Calculated properties

orthorhombic LaPdInGa<sub>2</sub> (Imm2, No. 44), +4.5% biaxial strain in the (100) plane, other dimensions held; DFT-PBEsol; density of states within about 0.2 eV of the Fermi level 0.548 states/eV per atom; energy relative to the unstrained cell 46.54 meV/atom; mean in-plane stress, positive in tension 7.108 GPa
rhombohedral Mg<sub>2</sub>ZrSiO<sub>6</sub> (R3, No. 146); MACE-MPA-0 (machine-learned potential); shear modulus (Hill average) 98.03 GPa; Young's modulus (Hill average) 249.1 GPa; elastic constant C11 325.4 GPa; elastic constant C12 120.0 GPa; elastic constant C13 109.6 GPa; elastic constant C33 300.2 GPa
orthorhombic NaAs<sub>3</sub>O<sub>4</sub>Br<sub>2</sub> (Amm2, No. 38); MACE-MPA-0 (machine-learned potential) (remark: without LO-TO splitting); highest zone-center phonon 595 cm⁻¹
Zr3Ta5N6 (C2/m); DFT-r2SCAN; formation energy -1.20 eV per atom